Simulation summary

DFT (PBEsol) gives a (010) slab of In2MnZr2S6 (C2/m) (t_film = 5.4 Å) (remark: not the ground state; doubtful) a workfunction of 4.22 eV.